Simulation summary

nickeline (NiAs) (space group P63/mmc) by DFT-r2SCAN (remark: without LO-TO splitting) -> highest Γ-point phonon frequency 284 1/cm
MoReS4, free-standing 2D crystal by WC -> calculated energy band gap 0.0 eV